## Na2PbO(OH)2 (P4/nmm)
r²SCAN+rVV10 results
E_form: -1.38 eV per atom

## BaMnF4 (Cmc21)
r²SCAN+rVV10 results
E_form: -3.58 eV per atom